First-principles data

Formula; Functional; Remark; Segregation energy referenced to the solute's lowest-energy site in bulk W (negative values favor segregation) [eV]
B diffusion along the Σ3(112)[1-10] symmetric tilt GB in bcc W; RPBE; the same calculation in r2SCAN missed its lab check; -1.54